Relaxed structures from a DFT study of these cases:
- an N vacancy with added H near the interface of h-BN on monolayer MoS2
- an N vacancy near the interface of h-BN on monolayer MoS2

They can include metastable forms and reference structures, such as a clean host or a free molecule. Learned potentials proposed many of the starting structures, and made any amorphous part.

A periodic cell (B126HMo26N125S52, charge +2), relaxed in HSE06+D3(BJ):
330
Lattice="11.4384 0 0 0 19.8119 0 0 0 16.3476" pbc="T T T"
S 2.362 0.01 1.572
S 10.726 0.771 1.565
S 7.641 1.534 1.556
S 4.561 2.298 1.557
S 1.485 3.061 1.556
S 9.846 3.822 1.552
S 6.763 4.586 1.552
S 3.682 5.351 1.552
S 0.607 6.113 1.551
S 8.968 6.876 1.552
S 5.885 7.64 1.553
S 2.804 8.402 1.554
S 11.167 9.165 1.556
S 8.088 9.928 1.558
S 5.005 10.689 1.56
S 1.925 11.45 1.565
S 10.287 12.214 1.568
S 7.204 12.972 1.567
S 4.122 13.732 1.574
S 1.045 14.496 1.583
S 9.404 15.256 1.578
S 6.319 16.014 1.572
S 3.239 16.775 1.583
S 0.165 17.537 1.586
S 8.523 18.297 1.57
S 5.438 19.06 1.567
Mo 8.96 0.27 3.095
Mo 5.882 1.031 3.093
Mo 2.804 1.795 3.095
Mo 11.163 2.557 3.089
Mo 8.083 3.317 3.085
Mo 5.003 4.08 3.086
Mo 1.924 4.843 3.086
Mo 10.285 5.604 3.084
Mo 7.205 6.366 3.084
Mo 4.124 7.13 3.085
Mo 1.046 7.891 3.087
Mo 9.407 8.653 3.088
Mo 6.326 9.415 3.089
Mo 3.245 10.175 3.092
Mo 0.167 10.936 3.096
Mo 8.526 11.7 3.097
Mo 5.445 12.46 3.1
Mo 2.364 13.22 3.11
Mo 10.724 13.984 3.113
Mo 7.642 14.746 3.105
Mo 4.563 15.508 3.112
Mo 1.484 16.269 3.124
Mo 9.84 17.033 3.115
Mo 6.76 17.795 3.102
Mo 3.683 18.556 3.11
Mo 0.603 19.32 3.111
S 2.366 0.026 4.638
S 10.717 0.789 4.628
S 7.641 1.545 4.622
S 4.564 2.307 4.623
S 1.483 3.071 4.621
S 9.843 3.828 4.617
S 6.764 4.588 4.617
S 3.682 5.352 4.618
S 0.605 6.112 4.618
S 8.967 6.872 4.617
S 5.885 7.635 4.618
S 2.804 8.395 4.621
S 11.166 9.155 4.623
S 8.087 9.918 4.623
S 5.006 10.678 4.625
S 1.926 11.434 4.631
S 10.284 12.198 4.635
S 7.205 12.963 4.631
S 4.128 13.723 4.639
S 9.397 15.251 4.643
S 6.325 16.017 4.636
S 8.515 18.312 4.633
S 5.446 19.072 4.633
S 1.045 14.484 4.655
S 3.248 16.78 4.654
S 0.161 17.545 4.658
B 4.67 0.298 7.908
N 8.482 0.323 7.858
B 2.223 0.772 7.934
N 6.029 0.777 7.876
N 3.578 1.233 7.921
B 11.211 1.289 7.883
N 1.14 1.712 7.893
B 8.759 1.747 7.878
B 6.31 2.2 7.905
N 10.125 2.208 7.88
B 3.863 2.665 7.913
N 7.673 2.675 7.913
B 1.421 3.146 7.883
N 5.224 3.136 7.935
N 2.781 3.607 7.904
B 10.406 3.63 7.899
N 0.333 4.085 7.888
N 9.318 4.564 7.947
B 3.062 5.03 7.923
B 0.612 5.506 7.901
N 1.975 5.972 7.907
N 10.962 6.448 7.927
B 2.254 7.389 7.908
N 3.617 7.86 7.936
B 11.241 7.863 7.914
N 1.166 8.334 7.889
N 10.154 8.81 7.932
B 3.897 9.272 7.911
B 1.444 9.746 7.877
N 5.259 9.748 7.932
N 2.808 10.218 7.872
B 10.432 10.221 7.907
N 0.356 10.698 7.887
B 7.987 10.693 7.919
B 5.539 11.157 7.892
N 9.35 11.177 7.907
B 3.088 11.624 7.87
N 6.901 11.641 7.894
B 0.634 12.104 7.923
N 4.448 12.102 7.875
N 1.996 12.575 7.907
B 9.629 12.586 7.913
B 7.177 13.05 7.872
B 4.726 13.505 7.894
N 8.546 13.541 7.902
N 6.084 13.992 7.866
B 8.805 14.945 7.919
B 6.346 15.398 7.862
N 7.714 15.884 7.875
N 5.252 16.343 7.905
B 7.932 17.297 7.87
B 5.499 17.758 7.91
N 9.309 17.789 7.9
N 6.856 18.238 7.865
B 9.552 19.213 7.877
B 7.117 19.658 7.86
N 10.923 19.662 7.906
B 7.955 4.095 7.955
B 5.507 4.558 7.97
N 6.869 5.031 7.998
N 4.423 5.499 7.97
B 9.599 5.981 7.959
B 7.15 6.448 8.009
B 4.704 6.916 7.975
N 8.512 6.921 7.999
N 6.065 7.39 8.009
B 8.792 8.335 7.97
B 6.346 8.803 7.973
N 7.707 9.282 7.969
N 10.994 13.073 7.975
B 2.285 13.962 8.049
N 3.635 14.45 8.005
N 10.207 15.448 8.03
B 3.916 15.853 8.048
B 10.309 16.838 7.973
H 0.15 17.451 8.004
N 4.394 18.686 7.965
B 0.572 18.816 7.975
N 1.932 19.118 8.033
B 11.286 14.462 8.14
B 3.059 18.193 8.138
N 1.205 14.904 8.374
N 2.83 16.786 8.375
B 1.745 16.078 8.981
N 1.47 16.318 10.557
B 0.335 17.301 10.918
B 1.172 14.863 11.009
B 2.867 16.821 11.008
N 0.636 18.682 11.05
N 11.26 14.448 11.146
B 10.163 15.384 11.14
N 10.449 16.805 11.05
N 3.086 18.215 11.145
B 2.001 19.17 11.137
B 8.53 0.3 11.241
N 2.267 0.758 11.212
N 11.256 1.231 11.22
B 1.177 1.712 11.234
N 8.804 1.707 11.25
B 10.982 13.018 11.248
N 2.268 13.979 11.18
B 3.639 14.439 11.208
N 8.812 14.921 11.218
N 3.902 15.864 11.177
B 7.719 15.863 11.245
N 7.995 17.277 11.228
B 9.347 17.755 11.175
B 4.459 18.696 11.244
N 9.624 19.161 11.184
B 10.978 19.64 11.171
N 4.72 0.291 11.264
B 6.083 0.77 11.272
B 3.632 1.239 11.255
N 6.352 2.179 11.268
B 10.164 2.183 11.251
N 3.9 2.648 11.265
B 7.713 2.656 11.267
N 1.449 3.119 11.254
B 5.263 3.126 11.273
B 2.811 3.596 11.265
N 10.437 3.592 11.259
B 0.36 4.067 11.263
N 7.986 4.066 11.266
N 5.534 4.537 11.27
B 9.347 4.54 11.267
N 3.083 5.007 11.267
B 6.895 5.011 11.271
N 0.632 5.479 11.266
B 4.445 5.482 11.272
B 1.994 5.952 11.27
N 9.62 5.952 11.267
N 7.168 6.425 11.27
B 10.981 6.424 11.271
N 4.717 6.896 11.271
B 8.53 6.896 11.272
N 2.266 7.367 11.271
B 6.078 7.368 11.274
B 3.628 7.839 11.275
N 11.254 7.839 11.272
B 1.177 8.309 11.276
N 8.803 8.312 11.273
N 6.351 8.785 11.274
B 10.164 8.78 11.277
N 3.901 9.257 11.277
B 7.713 9.254 11.277
N 1.45 9.727 11.279
B 5.263 9.726 11.279
B 2.812 10.195 11.283
N 10.438 10.2 11.278
B 0.36 10.664 11.28
N 7.987 10.673 11.278
N 5.536 11.146 11.278
B 9.348 11.138 11.281
N 3.085 11.617 11.28
B 6.899 11.613 11.28
N 0.635 12.088 11.264
B 4.448 12.083 11.277
B 1.995 12.547 11.259
N 9.624 12.561 11.27
N 7.173 13.034 11.273
N 4.719 13.506 11.261
B 8.534 13.499 11.262
B 6.086 13.973 11.271
N 6.358 15.392 11.264
B 5.276 16.336 11.252
N 5.54 17.748 11.254
B 6.904 18.224 11.258
N 7.173 19.634 11.255
N 6.896 5.012 14.531
B 7.168 6.427 14.525
N 8.529 6.899 14.533
N 6.079 7.37 14.527
B 2.265 13.973 14.542
N 3.626 14.447 14.543
B 11.253 14.444 14.53
N 1.176 14.918 14.485
N 10.164 15.389 14.52
B 3.899 15.86 14.536
B 1.448 16.332 14.479
N 2.809 16.804 14.48
B 10.435 16.803 14.511
N 0.359 17.275 14.459
N 9.347 17.746 14.546
B 3.082 18.22 14.523
B 0.63 18.692 14.508
N 1.992 19.162 14.514
N 10.98 19.633 14.543
B 4.716 0.295 14.603
N 8.53 0.293 14.608
B 2.265 0.767 14.577
N 6.078 0.766 14.622
N 3.626 1.237 14.599
B 11.252 1.238 14.589
N 1.176 1.708 14.597
B 8.802 1.711 14.608
B 6.351 2.183 14.607
N 10.163 2.181 14.605
B 3.9 2.655 14.609
N 7.713 2.654 14.595
B 1.449 3.126 14.622
N 5.262 3.125 14.591
N 2.811 3.596 14.616
B 10.435 3.599 14.605
N 0.359 4.069 14.621
B 7.985 4.07 14.565
B 5.535 4.541 14.561
N 9.346 4.541 14.57
B 3.084 5.013 14.605
B 0.632 5.485 14.62
N 4.446 5.483 14.563
N 1.994 5.955 14.619
B 9.618 5.957 14.568
N 10.98 6.427 14.6
B 4.718 6.898 14.559
B 2.267 7.37 14.621
N 3.629 7.841 14.595
B 11.252 7.842 14.617
N 1.176 8.313 14.639
B 8.801 8.313 14.567
B 6.351 8.784 14.561
N 10.162 8.785 14.603
B 3.901 9.255 14.61
N 7.712 9.256 14.568
B 1.449 9.728 14.642
N 5.262 9.727 14.592
N 2.811 10.2 14.635
B 10.435 10.199 14.624
N 0.359 10.673 14.636
B 7.984 10.67 14.609
B 5.534 11.141 14.618
N 9.346 11.144 14.619
B 3.083 11.614 14.619
N 6.895 11.615 14.623
B 0.632 12.086 14.604
N 4.444 12.088 14.617
N 1.993 12.56 14.586
B 9.619 12.557 14.61
B 7.167 13.029 14.628
N 10.981 13.032 14.575
B 4.716 13.501 14.601
N 8.53 13.503 14.609
N 6.077 13.974 14.615
B 8.802 14.916 14.583
B 6.35 15.388 14.603
N 7.712 15.86 14.592
N 5.259 16.332 14.569
B 7.984 17.275 14.59
B 5.532 17.748 14.588
N 6.894 18.218 14.608
N 4.442 18.69 14.567
B 9.618 19.163 14.571
B 7.167 19.635 14.62

A periodic cell (B126HMo26N125S52, charge +1, net moment 1 μB), relaxed in HSE06+D3(BJ):
330
Lattice="11.4384 0 0 0 19.8119 0 0 0 16.3476" pbc="T T T"
S 5.465 0.128 1.544
S 2.39 0.891 1.544
S 10.751 1.653 1.543
S 7.668 2.415 1.544
S 4.587 3.178 1.545
S 1.512 3.939 1.544
S 9.872 4.702 1.544
S 6.79 5.464 1.544
S 3.71 6.223 1.544
S 0.632 6.984 1.544
S 8.99 7.748 1.544
S 5.911 8.506 1.543
S 2.831 9.266 1.543
S 11.187 10.03 1.542
S 8.108 10.792 1.542
S 5.032 11.553 1.542
S 1.95 12.316 1.542
S 10.306 13.08 1.54
S 7.228 13.84 1.538
S 4.152 14.605 1.542
S 1.071 15.368 1.542
S 9.427 16.128 1.538
S 6.346 16.891 1.54
S 3.269 17.654 1.545
S 0.192 18.415 1.542
S 8.547 19.175 1.541
Mo 0.63 0.383 3.075
Mo 8.989 1.143 3.075
Mo 5.907 1.906 3.078
Mo 2.829 2.669 3.079
Mo 11.191 3.431 3.077
Mo 8.111 4.193 3.077
Mo 5.029 4.955 3.078
Mo 1.951 5.716 3.078
Mo 10.311 6.479 3.078
Mo 7.231 7.24 3.077
Mo 4.151 7.999 3.077
Mo 1.071 8.761 3.077
Mo 9.429 9.525 3.076
Mo 6.35 10.285 3.076
Mo 3.271 11.045 3.075
Mo 0.189 11.81 3.074
Mo 8.547 12.572 3.073
Mo 5.471 13.333 3.075
Mo 2.391 14.095 3.074
Mo 10.747 14.857 3.072
Mo 7.665 15.619 3.07
Mo 4.589 16.382 3.076
Mo 1.51 17.144 3.076
Mo 9.867 17.907 3.073
Mo 6.787 18.667 3.075
Mo 3.708 19.431 3.078
S 5.467 0.126 4.609
S 2.388 0.89 4.61
S 10.75 1.651 4.608
S 7.669 2.414 4.609
S 4.588 3.178 4.611
S 1.511 3.94 4.611
S 9.872 4.703 4.61
S 6.791 5.464 4.611
S 3.71 6.224 4.612
S 0.631 6.986 4.611
S 8.99 7.749 4.61
S 5.911 8.508 4.61
S 2.831 9.267 4.61
S 11.187 10.032 4.609
S 8.108 10.795 4.608
S 5.032 11.553 4.608
S 1.95 12.316 4.607
S 10.305 13.08 4.605
S 7.229 13.842 4.606
S 4.152 14.603 4.608
S 1.07 15.364 4.606
S 9.424 16.127 4.596
S 6.349 16.888 4.607
S 3.269 17.652 4.611
S 0.19 18.418 4.605
S 8.547 19.175 4.605
H 11.333 16.841 6.929
B 10.304 16.496 7.492
N 10.119 15.118 7.776
N 9.313 17.476 7.768
B 4.722 0.046 7.942
B 2.275 0.533 7.927
N 3.63 0.984 7.927
N 1.169 1.442 7.933
B 3.899 2.405 7.929
B 1.441 2.87 7.914
N 2.802 3.336 7.902
N 0.35 3.804 7.918
B 5.528 4.284 7.947
B 3.073 4.756 7.893
B 0.62 5.225 7.896
N 4.435 5.224 7.907
N 1.981 5.697 7.878
B 9.608 5.693 7.926
B 7.157 6.167 7.924
N 10.969 6.166 7.9
B 4.703 6.642 7.9
N 8.518 6.636 7.912
B 2.25 7.115 7.894
N 6.065 7.11 7.901
N 3.611 7.587 7.899
B 11.238 7.585 7.901
N 1.161 8.06 7.911
B 8.787 8.053 7.893
B 6.333 8.526 7.895
N 10.149 8.529 7.902
B 3.878 9.003 7.928
N 7.695 8.997 7.886
N 5.24 9.471 7.917
B 10.417 9.943 7.926
B 7.963 10.411 7.898
B 5.508 10.883 7.932
N 9.326 10.887 7.914
N 6.869 11.353 7.911
B 9.592 12.298 7.923
B 7.136 12.762 7.913
N 8.497 13.235 7.907
N 6.047 13.712 7.921
B 11.206 14.192 7.913
B 8.756 14.64 7.859
B 6.323 15.119 7.897
N 7.68 15.594 7.852
N 5.242 16.074 7.918
B 7.948 17.006 7.862
B 5.527 17.487 7.926
N 6.88 17.958 7.927
N 4.446 18.439 7.934
B 9.595 18.88 7.898
N 8.529 0.021 7.97
N 6.079 0.508 7.973
B 11.25 0.972 7.965
B 8.797 1.443 8.001
B 6.35 1.926 7.989
N 10.162 1.903 7.985
N 7.712 2.387 8.016
N 5.26 2.866 7.964
B 10.43 3.331 7.96
B 7.979 3.807 7.988
N 9.341 4.272 7.968
N 6.889 4.749 7.964
B 1.429 9.475 7.952
N 2.788 9.952 7.967
N 0.339 10.423 7.97
B 3.056 11.364 7.992
B 0.606 11.835 7.993
N 4.416 11.832 7.974
N 1.964 12.321 8.018
N 10.956 12.785 7.961
B 4.689 13.239 7.964
B 2.239 13.725 8.016
N 3.596 14.196 7.99
N 1.128 14.707 8.017
B 3.899 15.593 7.958
N 2.807 16.566 7.98
B 3.109 17.976 7.955
B 0.681 18.517 8.028
N 2.01 18.904 7.956
N 10.98 19.324 7.976
B 7.161 19.373 7.956
B 1.523 16.048 8.055
N 11.241 14.184 11.242
N 8.79 14.656 11.24
B 10.151 15.126 11.242
B 7.701 15.599 11.248
N 1.437 16.071 11.237
N 10.425 16.543 11.231
B 0.346 17.014 11.241
N 7.974 17.014 11.241
B 9.335 17.486 11.242
N 0.62 18.43 11.236
N 9.608 18.901 11.243
N 4.705 0.033 11.262
B 8.517 0.034 11.256
N 2.254 0.504 11.26
B 6.067 0.506 11.263
B 3.617 0.978 11.267
N 11.241 0.976 11.255
B 1.165 1.45 11.265
N 8.79 1.448 11.256
N 6.339 1.919 11.26
B 10.151 1.921 11.262
N 3.888 2.391 11.263
B 7.7 2.393 11.262
N 1.436 2.862 11.262
B 5.25 2.864 11.264
B 2.798 3.336 11.265
N 10.424 3.334 11.26
B 0.347 3.807 11.263
N 7.973 3.806 11.259
N 5.521 4.278 11.26
B 9.334 4.279 11.261
N 3.07 4.749 11.26
B 6.883 4.75 11.261
N 0.619 5.221 11.259
B 4.432 5.222 11.261
B 1.981 5.693 11.261
N 9.606 5.693 11.258
N 7.155 6.165 11.258
B 10.968 6.165 11.26
N 4.704 6.636 11.258
B 8.517 6.636 11.259
N 2.253 7.107 11.258
B 6.066 7.108 11.259
B 3.615 7.579 11.259
N 11.24 7.579 11.257
B 1.163 8.051 11.259
N 8.789 8.051 11.257
N 6.338 8.523 11.257
B 10.151 8.522 11.258
N 3.887 8.994 11.257
B 7.7 8.994 11.258
N 1.436 9.466 11.257
B 5.249 9.466 11.259
B 2.798 9.937 11.259
N 10.423 9.938 11.255
B 0.346 10.408 11.258
N 7.972 10.41 11.255
N 5.521 10.882 11.257
B 9.334 10.88 11.256
N 3.07 11.353 11.258
B 6.883 11.352 11.258
N 0.619 11.825 11.254
B 4.432 11.824 11.261
B 1.981 12.294 11.26
N 9.606 12.297 11.25
N 7.156 12.769 11.253
B 10.968 12.766 11.253
N 4.705 13.241 11.258
B 8.517 13.239 11.251
N 2.254 13.712 11.254
B 6.067 13.711 11.258
B 3.616 14.182 11.263
B 1.164 14.653 11.253
N 6.339 15.128 11.252
N 3.888 15.6 11.258
B 5.251 16.071 11.262
B 2.801 16.543 11.26
N 5.523 17.486 11.257
N 3.071 17.958 11.256
B 6.885 17.959 11.255
B 4.435 18.431 11.266
B 1.983 18.903 11.261
N 7.156 19.373 11.254
B 10.968 19.375 11.253
N 8.517 0.03 14.54
N 6.067 0.501 14.546
B 8.789 1.446 14.523
B 6.339 1.917 14.529
N 10.15 1.917 14.54
N 7.7 2.388 14.503
B 7.972 3.803 14.528
N 9.333 4.274 14.546
N 2.798 9.936 14.543
N 0.348 10.407 14.544
B 3.07 11.351 14.522
B 0.62 11.822 14.525
N 4.431 11.823 14.539
N 1.981 12.294 14.5
N 10.969 12.765 14.545
B 2.253 13.708 14.524
N 3.614 14.18 14.541
N 1.163 14.651 14.542
B 4.706 0.03 14.587
B 2.253 0.502 14.616
N 3.616 0.973 14.599
B 11.239 0.974 14.58
N 1.163 1.445 14.606
B 3.888 2.388 14.591
B 1.436 2.86 14.612
N 5.25 2.859 14.553
N 2.798 3.331 14.617
B 10.422 3.332 14.561
N 0.345 3.803 14.601
B 5.522 4.274 14.569
B 3.071 4.747 14.624
N 6.883 4.745 14.55
B 0.619 5.218 14.62
N 4.433 5.217 14.608
N 1.981 5.69 14.637
B 9.606 5.689 14.587
B 7.155 6.161 14.589
N 10.967 6.162 14.613
B 4.704 6.633 14.614
N 8.517 6.632 14.599
B 2.253 7.106 14.62
N 6.066 7.104 14.611
N 3.615 7.578 14.613
B 11.241 7.577 14.611
N 1.165 8.05 14.601
B 8.79 8.048 14.617
B 6.338 8.52 14.616
N 10.152 8.521 14.609
B 3.887 8.993 14.584
N 7.7 8.992 14.625
B 1.437 9.464 14.561
N 5.248 9.465 14.593
B 10.425 9.935 14.585
B 7.973 10.407 14.615
B 5.52 10.879 14.581
N 9.335 10.879 14.596
N 6.882 11.351 14.604
B 9.607 12.293 14.585
B 7.155 12.765 14.606
B 4.703 13.237 14.557
N 8.517 13.237 14.61
N 6.064 13.709 14.596
B 11.241 14.179 14.56
B 8.79 14.652 14.615
B 6.338 15.123 14.614
N 10.152 15.123 14.598
B 3.886 15.594 14.583
N 7.7 15.596 14.629
B 1.435 16.066 14.582
N 5.248 16.067 14.608
N 2.797 16.538 14.593
B 10.423 16.539 14.605
N 0.346 17.01 14.602
B 7.972 17.011 14.613
B 5.522 17.483 14.607
N 9.334 17.483 14.604
B 3.07 17.954 14.615
N 6.883 17.955 14.596
B 0.618 18.426 14.611
N 4.432 18.426 14.607
N 1.981 18.898 14.621
B 9.606 18.899 14.579
B 7.156 19.37 14.559
N 10.967 19.37 14.588

A periodic cell (B126HMo26N125S52), relaxed in HSE06+D3(BJ):
330
Lattice="11.4384 0 0 0 19.8119 0 0 0 16.3476" pbc="T T T"
S 5.256 0.116 1.542
S 2.186 0.879 1.537
S 10.536 1.643 1.536
S 7.454 2.403 1.544
S 4.378 3.165 1.546
S 1.303 3.927 1.545
S 9.659 4.691 1.546
S 6.577 5.45 1.548
S 3.499 6.208 1.548
S 0.421 6.971 1.548
S 8.779 7.734 1.548
S 5.699 8.49 1.547
S 2.619 9.25 1.545
S 10.976 10.015 1.544
S 7.899 10.775 1.543
S 4.821 11.535 1.54
S 1.737 12.297 1.535
S 10.096 13.064 1.536
S 7.02 13.823 1.531
S 3.945 14.593 1.532
S 0.859 15.356 1.531
S 9.219 16.115 1.529
S 6.135 16.882 1.532
S 3.059 17.643 1.539
S 11.42 18.401 1.531
S 8.336 19.164 1.536
Mo 0.421 0.372 3.06
Mo 8.777 1.129 3.072
Mo 5.697 1.892 3.078
Mo 2.62 2.655 3.077
Mo 10.979 3.417 3.076
Mo 7.898 4.179 3.08
Mo 4.818 4.94 3.082
Mo 1.74 5.702 3.081
Mo 10.1 6.465 3.081
Mo 7.019 7.225 3.082
Mo 3.939 7.985 3.081
Mo 0.859 8.748 3.079
Mo 9.218 9.511 3.079
Mo 6.139 10.271 3.077
Mo 3.059 11.032 3.073
Mo 11.416 11.797 3.072
Mo 8.338 12.559 3.07
Mo 5.261 13.319 3.068
Mo 2.182 14.081 3.06
Mo 10.538 14.844 3.065
Mo 7.454 15.606 3.057
Mo 4.379 16.37 3.068
Mo 1.299 17.131 3.069
Mo 9.658 17.894 3.065
Mo 6.577 18.655 3.07
Mo 3.498 19.418 3.074
S 5.257 0.11 4.608
S 2.176 0.873 4.605
S 10.541 1.633 4.603
S 7.458 2.397 4.61
S 4.376 3.161 4.613
S 1.3 3.922 4.612
S 9.661 4.686 4.612
S 6.578 5.448 4.615
S 3.499 6.209 4.616
S 0.421 6.973 4.614
S 8.78 7.736 4.614
S 5.7 8.495 4.614
S 2.619 9.257 4.612
S 10.977 10.022 4.61
S 7.899 10.784 4.609
S 4.82 11.544 4.606
S 1.739 12.308 4.602
S 10.095 13.07 4.603
S 7.02 13.833 4.599
S 3.939 14.591 4.599
S 0.866 15.344 4.593
S 9.206 16.111 4.583
S 6.141 16.874 4.6
S 3.059 17.637 4.606
S 11.421 18.415 4.59
S 8.338 19.159 4.602
H 11.13 16.741 6.451
B 10.342 16.484 7.307
N 10.162 15.117 7.709
N 9.373 17.461 7.713
B 8.814 14.646 7.843
N 7.731 15.59 7.846
B 8.021 17 7.85
B 4.802 0.04 7.933
B 2.342 0.489 7.949
N 3.702 0.971 7.922
B 3.971 2.386 7.919
B 1.512 2.838 7.939
N 5.334 2.857 7.939
N 2.872 3.322 7.907
B 5.599 4.274 7.931
B 3.14 4.743 7.895
B 0.688 5.208 7.919
N 4.503 5.218 7.896
N 2.048 5.689 7.89
B 9.68 5.674 7.944
B 7.225 6.158 7.927
N 11.038 6.156 7.92
B 4.766 6.64 7.898
N 8.588 6.626 7.925
B 2.312 7.112 7.896
N 6.13 7.107 7.905
N 3.673 7.59 7.899
B 11.302 7.58 7.906
B 8.851 8.049 7.902
N 1.223 8.062 7.908
B 6.393 8.527 7.909
N 10.212 8.527 7.901
B 3.933 9.013 7.932
N 7.757 8.996 7.899
B 1.486 9.486 7.942
N 5.298 9.475 7.933
B 10.479 9.95 7.916
B 8.023 10.416 7.91
N 9.386 10.893 7.91
N 6.923 11.355 7.937
B 9.655 12.313 7.918
B 7.188 12.769 7.939
N 11.015 12.808 7.945
N 8.55 13.237 7.919
B 11.273 14.238 7.885
B 6.375 15.126 7.917
N 5.298 16.078 7.944
B 5.599 17.486 7.939
N 6.954 17.953 7.933
N 4.53 18.441 7.94
B 9.701 18.843 7.888
B 7.249 19.362 7.947
N 8.621 -0.001 7.968
N 6.163 0.502 7.951
B 11.343 0.882 7.995
N 1.245 1.412 7.965
B 8.885 1.414 8.005
B 6.431 1.915 7.967
N 10.255 1.857 8.008
N 7.796 2.371 8.007
B 10.51 3.29 7.986
N 0.424 3.784 7.95
B 8.057 3.789 7.988
N 9.42 4.25 7.987
N 6.963 4.739 7.956
N 2.843 9.969 7.964
N 0.399 10.436 7.952
B 5.559 10.893 7.956
B 3.099 11.397 7.995
N 4.467 11.844 7.996
B 0.661 11.862 7.977
N 2.011 12.365 8.011
B 4.731 13.258 7.993
N 6.096 13.715 7.954
B 2.262 13.805 8.022
N 3.642 14.216 8.018
N 1.169 14.808 8.015
B 3.934 15.618 7.989
N 2.862 16.58 8.012
B 3.186 17.976 7.979
N 2.08 18.883 7.987
N 11.099 19.229 7.999
B 1.462 16.273 8.068
B 0.789 18.261 8.054
N 8.857 14.661 11.244
B 10.219 15.133 11.247
B 7.768 15.604 11.248
N 10.492 16.547 11.249
N 8.041 17.019 11.247
B 9.403 17.49 11.249
N 4.773 0.037 11.271
B 8.586 0.037 11.259
N 2.322 0.509 11.278
B 6.135 0.509 11.265
B 3.683 0.981 11.274
N 11.309 0.98 11.269
B 1.232 1.452 11.273
N 8.858 1.452 11.261
N 6.406 1.924 11.263
B 10.219 1.924 11.264
N 3.955 2.396 11.268
B 7.768 2.396 11.261
N 1.504 2.867 11.267
B 5.317 2.868 11.264
B 2.866 3.339 11.266
N 10.492 3.339 11.262
B 0.415 3.811 11.263
N 8.04 3.811 11.259
N 5.589 4.283 11.261
B 9.402 4.283 11.259
N 3.138 4.754 11.262
B 6.951 4.755 11.259
N 0.687 5.226 11.26
B 4.5 5.226 11.261
B 2.049 5.698 11.261
N 9.674 5.698 11.258
N 7.223 6.17 11.258
B 11.036 6.17 11.259
N 4.772 6.641 11.259
B 8.585 6.641 11.258
N 2.321 7.113 11.259
B 6.134 7.113 11.258
B 3.683 7.585 11.259
N 11.308 7.585 11.259
B 1.231 8.057 11.259
N 8.857 8.057 11.258
N 6.406 8.528 11.258
B 10.219 8.528 11.258
N 3.955 9 11.259
B 7.768 9 11.258
N 1.503 9.472 11.259
B 5.316 9.472 11.258
B 2.865 9.943 11.259
N 10.491 9.943 11.258
B 0.414 10.415 11.259
N 8.04 10.415 11.257
N 5.589 10.887 11.258
B 9.402 10.887 11.257
N 3.138 11.358 11.26
B 6.95 11.358 11.257
N 0.686 11.83 11.259
B 4.499 11.83 11.261
B 2.048 12.302 11.262
N 9.674 12.302 11.254
N 7.223 12.774 11.255
B 11.036 12.774 11.256
N 4.772 13.245 11.262
B 8.585 13.245 11.25
N 2.321 13.717 11.266
B 6.134 13.717 11.258
B 3.683 14.189 11.268
N 11.308 14.189 11.256
B 1.231 14.661 11.265
N 6.407 15.132 11.256
N 3.956 15.604 11.273
N 1.505 16.076 11.274
B 5.317 16.076 11.266
B 2.866 16.547 11.278
B 0.415 17.019 11.264
N 5.59 17.491 11.266
N 3.139 17.963 11.28
B 6.952 17.962 11.257
N 0.688 18.434 11.275
B 4.501 18.434 11.274
B 2.049 18.906 11.28
N 9.675 18.905 11.258
N 7.224 19.377 11.26
B 11.036 19.377 11.267
N 8.585 0.039 14.548
B 8.857 1.454 14.52
N 10.218 1.926 14.52
N 7.768 2.397 14.513
B 10.49 3.34 14.534
B 8.04 3.811 14.527
N 9.401 4.283 14.526
B 3.138 11.36 14.52
B 0.688 11.831 14.549
N 4.499 11.832 14.518
N 2.049 12.303 14.509
B 4.771 13.246 14.529
B 2.32 13.717 14.522
N 3.681 14.189 14.521
B 4.773 0.038 14.609
B 2.32 0.511 14.617
N 6.135 0.51 14.574
N 3.683 0.982 14.618
B 11.307 0.983 14.563
N 1.23 1.454 14.591
B 6.407 1.925 14.553
B 3.955 2.397 14.609
B 1.502 2.869 14.595
N 5.317 2.868 14.58
N 2.865 3.34 14.62
N 0.413 3.812 14.572
B 5.589 4.283 14.587
B 3.137 4.755 14.627
N 6.951 4.754 14.559
B 0.685 5.227 14.6
N 4.5 5.226 14.623
N 2.047 5.699 14.631
B 9.673 5.698 14.57
B 7.222 6.169 14.588
N 11.034 6.17 14.595
B 4.772 6.642 14.622
N 8.584 6.641 14.59
B 2.321 7.115 14.623
N 6.133 7.114 14.614
N 3.683 7.587 14.621
B 11.308 7.585 14.612
N 1.231 8.058 14.611
B 8.856 8.057 14.616
B 6.405 8.53 14.61
N 10.219 8.529 14.619
B 3.955 9.002 14.585
N 7.767 9.001 14.621
B 1.504 9.473 14.578
N 5.316 9.474 14.584
N 2.866 9.945 14.551
B 10.492 9.944 14.607
N 0.415 10.416 14.573
B 8.039 10.417 14.613
B 5.588 10.889 14.562
N 9.402 10.888 14.613
N 6.949 11.36 14.586
B 9.675 12.303 14.601
B 7.222 12.775 14.587
N 11.037 12.774 14.573
N 8.584 13.246 14.61
N 6.132 13.718 14.564
B 11.309 14.189 14.579
N 1.231 14.66 14.553
B 8.857 14.661 14.617
B 6.405 15.133 14.592
N 10.219 15.132 14.614
B 3.954 15.604 14.566
N 7.767 15.605 14.621
B 1.503 16.075 14.584
N 5.315 16.076 14.59
N 2.865 16.547 14.589
B 10.491 16.548 14.614
N 0.414 17.02 14.608
B 8.04 17.02 14.615
B 5.589 17.491 14.609
N 9.402 17.493 14.613
B 3.137 17.963 14.617
N 6.951 17.964 14.606
B 0.686 18.436 14.608
N 4.499 18.435 14.619
N 2.048 18.907 14.623
B 9.674 18.908 14.58
B 7.224 19.379 14.575
N 11.035 19.38 14.582
